DFT results

compound & system & functional & remark & result \\
\hline
bare Co(0001) surface & reaction [C4H7O]* + MoCl5 → Cl* + [C4H7O]MoCl4* at a full inhibitor layer of butanal (bound by butanal → C4H7O* + ½ H2; 6.1 per nm²), less one molecule per cell,, 1.47 nm² supercell, gas pressure 10 Pa & transition-state theory on r2SCAN+rVV10 & not checked against measurements; from a constrained structure, not a true saddle; the adsorbed precursor is ionized, so this holds only at about one per cell; the product can fall back, so it assumes a further step that takes 1 s; the reference layer relaxed to a lower form; the top may be a constrained point on the way into the layer; with estimated vibrations & log10 of the net turnover frequency in s⁻¹ at 250 °C, neglecting competing reactions -0.2; log10 of the net turnover frequency in s⁻¹ at 400 °C, neglecting competing reactions -3.3; log10 of the net turnover frequency in s⁻¹ at 550 °C, neglecting competing reactions -5.2 \\
methylated amorphous SiO$_2$ with 2.8 Si-CH$_3$/nm² and 1.4 OH/nm² (model of SiOCH) & reaction O-H* + Al(iBu)3 → O-Al(iBu)2* + isobutane (Al(iBu)3 = triisobutylaluminium) at a full inhibitor layer of (dimethylamino)trimethylsilane (bound by SiMe3(NMe2) + H* → SiC3H9* + C2H7N; 0.7 per nm²), 1.45 nm² supercell, gas pressure 10 Pa & transition-state theory on r2SCAN+rVV10 & not checked against measurements; one patch of a glass that a learned potential made; the slab may have a lower form; with estimated vibrations & log10 of the net turnover frequency in s⁻¹ at 150 °C, neglecting competing reactions -11.3; log10 of the net turnover frequency in s⁻¹ at 250 °C, neglecting competing reactions -9.9; log10 of the net turnover frequency in s⁻¹ at 350 °C, neglecting competing reactions -8.9 \\
a-HfO$_2$ slab with 6.7 surface OH per nm² & reaction O-H* + Hf(MeCp)2Me2 → O-Hf(MeCp)Me2* + MeCpH (Hf(MeCp)2Me2 = dimethylbis(methylcyclopentadienyl)hafnium) at a full inhibitor layer of acetylacetone (enol) (bound by Hacac + OH* → C5H7O2* + H2O; 3.3 per nm²), 1.19 nm² supercell, gas pressure 10 Pa & transition-state theory on optB88-vdW//r2SCAN+rVV10 & not checked against measurements; from a constrained structure, not a true saddle; one patch of a glass that a learned potential made; the final products' energy is unknown; with estimated vibrations & log10 of the net turnover frequency in s⁻¹ at 150 °C, neglecting competing reactions -48.9; log10 of the net turnover frequency in s⁻¹ at 250 °C, neglecting competing reactions -40.1; log10 of the net turnover frequency in s⁻¹ at 350 °C, neglecting competing reactions -34.1 \\
bare WC(0001), ending in W & reaction HfCp(NMe2)3 → C11H22HfN3* + H* (by C-H scission; HfCp(NMe2)3 = (cyclopentadienyl)tris(dimethylamido)hafnium), 0.88 nm² cell, gas at 10 Pa & transition-state theory on optB88-vdW//r2SCAN+rVV10 & r2SCAN+rVV10 missed its lab check on sticking probabilities; crowded by its periodic images & log10 of the net turnover frequency in s⁻¹ at 150 °C, neglecting competing reactions 4.1; log10 of the net turnover frequency in s⁻¹ at 250 °C, neglecting competing reactions 4.1; log10 of the net turnover frequency in s⁻¹ at 350 °C, neglecting competing reactions 4.0; log10 of the net turnover frequency in s⁻¹ at 450 °C, neglecting competing reactions 4.0 \\
NH$_2$/OH/NH-terminated amorphous Si$_2$N$_2$O (1.7, 3.4 and 3.4 groups/nm², respectively) & reaction Ru(dmbd)(CO)3 → Ru(dmbd)(CO)2* + CO (Ru(dmbd)(CO)3 = tricarbonyl(2,3-dimethylbutadiene)ruthenium), 1.18 nm² supercell, gas pressure 10 Pa & transition-state theory on HSE06-D3(BJ)//r2SCAN+rVV10 & r2SCAN+rVV10 missed its lab check on sticking probabilities; its edge-sharing tetrahedra may be unusually reactive; one patch of a glass that a learned potential made; the slab has a lower form & log10 of the net turnover frequency in s⁻¹ at 150 °C, neglecting competing reactions -13.2; log10 of the net turnover frequency in s⁻¹ at 250 °C, neglecting competing reactions -11.0; log10 of the net turnover frequency in s⁻¹ at 350 °C, neglecting competing reactions -9.5; log10 of the net turnover frequency in s⁻¹ at 450 °C, neglecting competing reactions -8.3 \\
bare Cu(111) surface & reaction Ru(EtCp)2 → Ru(EtCp)* + EtCp* (Ru(EtCp)2 = bis(ethylcyclopentadienyl)ruthenium) at a full inhibitor layer of 1-hexene (bound by BuCHCH2 → C6H11* + ½ H2; 2.7 per nm²), less one molecule per cell,, 1.48 nm² supercell, gas pressure 10 Pa & transition-state theory on rev-vdW-DF2//r2SCAN+rVV10 & not checked against measurements; from a constrained structure, not a true saddle; the inhibitors move aside, over an unknown barrier; the product can fall back, so it assumes a further step that takes 1 s; with estimated vibrations & log10 of the net turnover frequency in s⁻¹ at 150 °C, neglecting competing reactions -24.1; log10 of the net turnover frequency in s⁻¹ at 250 °C, neglecting competing reactions -22.0; log10 of the net turnover frequency in s⁻¹ at 350 °C, neglecting competing reactions -20.5 \\
bare W(110) & reaction HfCp(OMe)3 → Hf(C5H5)(OMe)2* + OMe* (HfCp(OMe)3 = (cyclopentadienyl)trimethoxohafnium) at a full inhibitor layer of butanethiol (bound by BuSH → C4H9S* + ½ H2; 6.1 per nm²), 1.48 nm² cell, gas at 10 Pa & transition-state theory on r2SCAN+rVV10 & not checked against measurements; from a constrained structure, not a true saddle; the final products' energy is unknown; the inhibitors move aside, over an unknown barrier; with estimated vibrations & log10 of the net turnover frequency in s⁻¹ at 150 °C, neglecting competing reactions -94.0; log10 of the net turnover frequency in s⁻¹ at 250 °C, neglecting competing reactions -77.3; log10 of the net turnover frequency in s⁻¹ at 350 °C, neglecting competing reactions -65.8 \\
Si(100)-(2×1) surface with one OH and one H per dimer and all OH groups aligned on one side of the row & reaction Ru(tmm)(CO)3 → Ru(tmm)(CO)2* + CO (Ru(tmm)(CO)3 = tricarbonyl(trimethylenemethane)ruthenium), 1.18 nm² supercell, gas pressure 10 Pa & transition-state theory on optB88-vdW//r2SCAN+rVV10 & r2SCAN+rVV10 missed its lab check on sticking probabilities & log10 of the net turnover frequency in s⁻¹ at 150 °C, neglecting competing reactions -12.3; log10 of the net turnover frequency in s⁻¹ at 250 °C, neglecting competing reactions -10.0; log10 of the net turnover frequency in s⁻¹ at 350 °C, neglecting competing reactions -8.4; log10 of the net turnover frequency in s⁻¹ at 450 °C, neglecting competing reactions -7.3 \\
O-Ru(dmpd)*-decorated amorphous Ta$_2$O$_5$ (4.7 OH per nm²), made by O-H* + Ru(dmpd)2 → O-Ru(dmpd)* + Hdmpd & reaction Ru(dmpd)* + H2 → RuH* + Hdmpd, 1.27 nm² supercell, gas pressure 10 Pa & transition-state theory on r2SCAN+rVV10 & not checked against measurements; one patch of a glass that a learned potential made; the precursor's own reaction is doubtful; the product can fall back, so it assumes a further step that takes 1 s; the reference surface relaxed to a lower form; the saddle covers only part of the step; the slab has a lower form & log10 of the net turnover frequency in s⁻¹ at 150 °C, neglecting competing reactions -9.1; log10 of the net turnover frequency in s⁻¹ at 250 °C, neglecting competing reactions -9.5; log10 of the net turnover frequency in s⁻¹ at 350 °C, neglecting competing reactions -9.8; log10 of the net turnover frequency in s⁻¹ at 450 °C, neglecting competing reactions -10.0 \\
Si0.5Ge0.5(100)-(2×1), with one H on each dimer atom & reaction Ge-H* + HfCp(NMe2)3 → Ge-Hf(C5H5)(NMe2)2* + HNMe2 (HfCp(NMe2)3 = (cyclopentadienyl)tris(dimethylamido)hafnium), 1.22 nm² cell, gas at 10 Pa & transition-state theory on optB88-vdW//r2SCAN+rVV10 & r2SCAN+rVV10 missed its lab check on sticking probabilities; one random arrangement of the alloy & log10 of the net turnover frequency in s⁻¹ at 150 °C, neglecting competing reactions 3.5; log10 of the net turnover frequency in s⁻¹ at 250 °C, neglecting competing reactions 2.4; log10 of the net turnover frequency in s⁻¹ at 350 °C, neglecting competing reactions 1.6; log10 of the net turnover frequency in s⁻¹ at 450 °C, neglecting competing reactions 1.1 \\
amorphous WO3 with 4.1 OH per nm² (a model of tungsten's native oxide) & reaction C5H13O2Si* + H* → C3H8 + C2H6O2Si* at a full inhibitor layer of trimethoxy(propyl)silane (bound by Si(nPr)(OMe)3 + H* → SiC5H13O2* + CH4O; 2.0 per nm²), 1.46 nm² cell & transition-state theory on r2SCAN+rVV10 & this method missed its lab check on layers' densities and losses; a higher saddle may lie on the way; a lower path may exist; a structure isn't fully relaxed; one patch of a glass that a learned potential made; with estimated vibrations & log10 of the net turnover frequency in s⁻¹ at 150 °C, neglecting competing reactions -11.5; log10 of the net turnover frequency in s⁻¹ at 250 °C, neglecting competing reactions -7.0; log10 of the net turnover frequency in s⁻¹ at 350 °C, neglecting competing reactions -3.9; log10 of the net turnover frequency in s⁻¹ at 450 °C, neglecting competing reactions -1.7 \\
bare Ru(0001) surface & reaction Ru(tmm)(CO)3 → C7H5O3Ru* + H* (by C-H scission; Ru(tmm)(CO)3 = tricarbonyl(trimethylenemethane)ruthenium) at a full inhibitor layer of octylphosphonic acid (bound by OctPO3H2 → PC8H18O3* + ½ H2; 5.7 per nm²), less one molecule per cell,, 1.57 nm² supercell, gas pressure 10 Pa & transition-state theory on optB88-vdW//r2SCAN+rVV10 & not checked against measurements; from a constrained structure, not a true saddle; the final products' energy is unknown; the reference layer relaxed to a lower form; with estimated vibrations & log10 of the net turnover frequency in s⁻¹ at 150 °C, neglecting competing reactions -37.0; log10 of the net turnover frequency in s⁻¹ at 250 °C, neglecting competing reactions -30.1; log10 of the net turnover frequency in s⁻¹ at 350 °C, neglecting competing reactions -25.5 \\
(110) face of molybdenum with a half monolayer of atomic oxygen adsorbed in threefold hollow positions (2×1 periodicity) & reaction HfCl4 → HfCl3* + Cl* at a full inhibitor layer of (dimethylamino)trimethylsilane (bound by SiMe3(NMe2) → SiC3H9* + C2H6N*; 1.1 per nm²), 1.82 nm² supercell, gas pressure 10 Pa & transition-state theory on r2SCAN+rVV10 & not checked against measurements; the product can fall back, so it assumes a further step that takes 1 s; with estimated vibrations & log10 of the net turnover frequency in s⁻¹ at 150 °C, neglecting competing reactions 4.1; log10 of the net turnover frequency in s⁻¹ at 250 °C, neglecting competing reactions 1.6; log10 of the net turnover frequency in s⁻¹ at 350 °C, neglecting competing reactions -0.8 \\
amorphous TiO$_2$ with 4.1 OH per nm² after the reaction O-H* + Mo(PhEt)2 → O-Mo(PhEt)(PhEt·H)* & reaction Mo(PhEt)(PhEt·H)* + H2 → Mo(PhEt·H)(H2)* + PhEt (with the co-reactant's H-H bond parted), 1.46 nm² supercell, gas pressure 10 Pa & transition-state theory on optB88-vdW//r2SCAN+rVV10 & not checked against measurements; a higher saddle may lie on the way; a lower path may exist; an unconfirmed saddle; from a constrained structure, not a true saddle; its electronic state is in doubt; one patch of a glass that a learned potential made; the precursor's own reaction is doubtful & log10 of the net turnover frequency in s⁻¹ at 150 °C, neglecting competing reactions -11.3; log10 of the net turnover frequency in s⁻¹ at 250 °C, neglecting competing reactions -8.4; log10 of the net turnover frequency in s⁻¹ at 350 °C, neglecting competing reactions -6.4; log10 of the net turnover frequency in s⁻¹ at 450 °C, neglecting competing reactions -4.9 \\
bare (100) face of TiN & reaction [C2HN3]H* + RuO4 → [C2HN3]ORuO2(OH)* at a full inhibitor layer of 1,2,4-triazole (bound by triazole → C2H2N3* + ½ H2; 5.6 per nm²), 1.78 nm² supercell, gas pressure 10 Pa & transition-state theory on rev-vdW-DF2//r2SCAN+rVV10 & not checked against measurements; with estimated vibrations & log10 of the net turnover frequency in s⁻¹ at 250 °C, neglecting competing reactions -12.0; log10 of the net turnover frequency in s⁻¹ at 350 °C, neglecting competing reactions -10.2 \\
clean C54-TiSi$_2$(001) & reaction C5H13O2Si* → C3H7* + C2H6O2Si* at a full inhibitor layer of trimethoxy(propyl)silane (bound by Si(nPr)(OMe)3 → SiC5H13O2* + CH3O*; 1.3 per nm²), 1.57 nm² supercell & transition-state theory on rev-vdW-DF2//r2SCAN+rVV10 & r2SCAN+rVV10 missed its lab check on layers' densities and losses; other bonds change too; the product can fall back, so it assumes a further step that takes 1 s; the products may lie far above their lowest places; the slab has a lower form; with estimated vibrations & log10 of the net turnover frequency in s⁻¹ at 150 °C, neglecting competing reactions -11.0; log10 of the net turnover frequency in s⁻¹ at 250 °C, neglecting competing reactions -9.0 \\
amorphous MoO3 with 4.1 OH per nm² (a model of molybdenum's native oxide), carrying the product of Mo(MeCp)(CO)2(NO) → Mo(MeCp)(CO)(NO)* + CO & reaction Mo(MeCp)(CO)(NO)* + H2 → MoH(CO)(NO)* + MeCpH, 1.46 nm² supercell, gas pressure 10 Pa & transition-state theory on r2SCAN+rVV10 & not checked against measurements; a higher saddle may lie on the way; a lower path may exist; a spin crossing wasn't calculated; its electronic state is in doubt; one patch of a glass that a learned potential made; the precursor's own reaction is doubtful & log10 of the net turnover frequency in s⁻¹ at 150 °C, neglecting competing reactions -15.2; log10 of the net turnover frequency in s⁻¹ at 250 °C, neglecting competing reactions -11.7; log10 of the net turnover frequency in s⁻¹ at 350 °C, neglecting competing reactions -9.3; log10 of the net turnover frequency in s⁻¹ at 450 °C, neglecting competing reactions -7.5 \\
wurtzite CoO(0001) with 5.7 bridging OH per nm² (a model of cobalt's native oxide), carrying the product of O-H* + Mo(NMe2)4 → O-Mo(NMe2)3* + HNMe2 & reaction Mo(NMe2)3* + H2 → MoH(NMe2)2* + HNMe2, 1.40 nm² cell, gas at 10 Pa & transition-state theory on r2SCAN+rVV10 & not checked against measurements; a higher saddle may lie on the way; its electronic state is in doubt; the precursor's own reaction is doubtful; the reference surface relaxed to a lower form & log10 of the net turnover frequency in s⁻¹ at 150 °C, neglecting competing reactions -5.0; log10 of the net turnover frequency in s⁻¹ at 250 °C, neglecting competing reactions -3.5; log10 of the net turnover frequency in s⁻¹ at 350 °C, neglecting competing reactions -2.5; log10 of the net turnover frequency in s⁻¹ at 450 °C, neglecting competing reactions -1.8 \\
amorphous RuO$_2$ film on Ru(0001) bearing 3.8 OH/nm² (model of the native oxide on Ru) & reaction O-H* + hexyne → O-(hexyne·H)* (hexyne = 3-hexyne), 1.57 nm² supercell, gas pressure 10 Pa & transition-state theory on r2SCAN+rVV10 & this method missed its lab check on sticking probabilities; a structure isn't fully relaxed; one patch of a glass that a learned potential made; other bonds change too; the path was followed in a higher electronic state; the product can fall back, so it assumes a further step that takes 1 s; with estimated vibrations & log10 of the net turnover frequency in s⁻¹ at 150 °C, neglecting competing reactions -4.2; log10 of the net turnover frequency in s⁻¹ at 250 °C, neglecting competing reactions -2.6; log10 of the net turnover frequency in s⁻¹ at 350 °C, neglecting competing reactions -2.5; log10 of the net turnover frequency in s⁻¹ at 450 °C, neglecting competing reactions -3.9 \\
OH-terminated 4H-SiC(0001) (one OH per surface Si atom) & reaction O-H* + HfCp(NMe2)3 → O-Hf(C5H5)(NMe2)2* + HNMe2 (HfCp(NMe2)3 = (cyclopentadienyl)tris(dimethylamido)hafnium), 0.98 nm² supercell, gas pressure 10 Pa & transition-state theory on rev-vdW-DF2//r2SCAN+rVV10 & this method missed its lab check on sticking probabilities; a higher saddle may lie on the way; on the hexagonally stacked one of this polytype's two terraces & log10 of the net turnover frequency in s⁻¹ at 150 °C, neglecting competing reactions 1.1; log10 of the net turnover frequency in s⁻¹ at 250 °C, neglecting competing reactions 0.2; log10 of the net turnover frequency in s⁻¹ at 350 °C, neglecting competing reactions -0.5; log10 of the net turnover frequency in s⁻¹ at 450 °C, neglecting competing reactions -0.9 \\
bare TaN(100) (cubic, distorted) & reaction HfCpCl3 → C5H4Cl3Hf* + H* (by C-H scission, on the surface's metal atoms; HfCpCl3 = trichloro(cyclopentadienyl)hafnium), 1.54 nm² supercell, gas pressure 10 Pa & transition-state theory on r2SCAN+rVV10 & this method missed its lab check on sticking probabilities; a structure isn't fully relaxed; its electronic state is in doubt; the ideal slab's distortion is peculiar to this cell; with estimated vibrations & log10 of the net turnover frequency in s⁻¹ at 150 °C, neglecting competing reactions 0.5; log10 of the net turnover frequency in s⁻¹ at 250 °C, neglecting competing reactions 2.8; log10 of the net turnover frequency in s⁻¹ at 350 °C, neglecting competing reactions 3.9; log10 of the net turnover frequency in s⁻¹ at 450 °C, neglecting competing reactions 4.0 \\
hydroxylated hexagonal La$_2$O$_3$(0001) (10.0 OH/nm²) & reaction O-H* + HfCp(NMe2)3 → O-Hf(C5H5)(NMe2)2* + HNMe2 (HfCp(NMe2)3 = (cyclopentadienyl)tris(dimethylamido)hafnium), 1.20 nm² supercell, gas pressure 10 Pa & transition-state theory on optB88-vdW//r2SCAN+rVV10 & r2SCAN+rVV10 missed its lab check on sticking probabilities; includes a rearrangement of the surface; the slab has a lower form; the surface has many forms, and lower ones may exist & log10 of the net turnover frequency in s⁻¹ at 150 °C, neglecting competing reactions 4.1; log10 of the net turnover frequency in s⁻¹ at 250 °C, neglecting competing reactions 4.0; log10 of the net turnover frequency in s⁻¹ at 350 °C, neglecting competing reactions 3.2; log10 of the net turnover frequency in s⁻¹ at 450 °C, neglecting competing reactions 2.0 \\
bare Ir(111) surface & reaction Hf(NMe2)4 → C8H23HfN4* + H* (by C-H scission; Hf(NMe2)4 = tetrakis(dimethylamido)hafnium) at a full inhibitor layer of (dimethylamino)trimethylsilane (bound by SiMe3(NMe2) → SiC5H14N* + ½ H2; 1.9 per nm²), less one molecule per cell,, 1.59 nm² supercell, gas pressure 10 Pa & transition-state theory on r2SCAN+rVV10 & not checked against measurements; assumes that the H is carried off; with estimated vibrations & log10 of the net turnover frequency in s⁻¹ at 150 °C, neglecting competing reactions 3.5; log10 of the net turnover frequency in s⁻¹ at 250 °C, neglecting competing reactions 4.1; log10 of the net turnover frequency in s⁻¹ at 350 °C, neglecting competing reactions 4.0 \\
a-Al$_2$O$_3$ slab with 7.2 surface OH per nm² & reaction SiH3Cl → SiH3* + Cl* (with one of the surface's OH pulled off it and onto the Si in the product's settled form, so that the unit has no bond to the surface), 1.11 nm² supercell, gas pressure 10 Pa & transition-state theory on rev-vdW-DF2//r2SCAN+rVV10 & this method missed its lab check on sticking probabilities; a lower path may exist; a product has no bond to the surface, and might desorb; includes a surface proton's move; one patch of a glass that a learned potential made; the product can fall back, so it assumes a further step that takes 1 s; the slab has a lower form; with estimated vibrations & log10 of the net turnover frequency in s⁻¹ at 150 °C, neglecting competing reactions -5.4; log10 of the net turnover frequency in s⁻¹ at 250 °C, neglecting competing reactions -5.2; log10 of the net turnover frequency in s⁻¹ at 350 °C, neglecting competing reactions -6.5; log10 of the net turnover frequency in s⁻¹ at 450 °C, neglecting competing reactions -7.5 \\